With r2SCAN+rVV10//rev-vdW-DF2, we obtain for the reaction Ru(dmbd)(CO)3* → Ru(dmbd)(CO)2* + CO* on Ru(0001) precovered with 1.3 dmbd per nm² (1.59 nm² cell, dmbd: 2,3-dimethylbutadiene) (remark: the same calculation in rev-vdW-DF2 missed its lab check on clean surfaces' barriers) an energy of the transition state relative to the gas-phase reactant of -4.11 eV and an energy of the transition state less that on the clean surface, both relative to the gas of 0.11 eV.